DFT results

Mn2CoSi3 (space group P3) by r2SCAN → enthalpy of formation -0.35 eV atom⁻¹
PdRuMoO6 (space group Pnnn) by r2SCAN (remark: the magnetic order is undecided) → net magnetization 0.00 Bohr magnetons per atom
Fe7Co8Sn (space group Pm-3m) by r2SCAN → bulk modulus B 190 GPa
Pd7B3 (space group P6_3mc) by r2SCAN → enthalpy of formation -0.25 eV atom⁻¹
1T-cobalt ditelluride by r²SCAN+D4 → modulus of rigidity 24 GPa, Young's modulus E 62 GPa
NiAlAsSe (space group P3m1) by r²SCAN+rVV10 → ρ_calc 5.22 g/cm³, cohesive energy 4.15 eV atom⁻¹, D(EF) 0.322 per eV per atom
ScTi4Co3Pd12 (space group R3m) by r2SCAN → enthalpy of formation -0.57 eV atom⁻¹
W2NiCu (space group P-3) by r2SCAN → theoretical energy gap 0.00 eV
Li7Zr2O9 (space group Cm) by GW (G0W0@r²SCAN) → theoretical energy gap 5.69 eV
Mg3O2Se (space group P4/mmm) by r²SCAN+rVV10 → average volume per atom 13.5 Å³ per atom
L12 ZrRh3 (space group Pm-3m) by r2SCAN → ρ_calc 10.95 g/cm³, decomposition energy (negative if stable) -113 meV atom⁻¹, cohesive energy 6.24 eV atom⁻¹, D(EF) 0.81 per eV per atom
MgNiGe3As4 (space group P-1) by r²SCAN+rVV10 → ρ_calc 5.28 g/cm³, decomposition energy (negative if stable) 61 meV atom⁻¹, cohesive energy 3.66 eV atom⁻¹, D(EF) 0.12 per eV per atom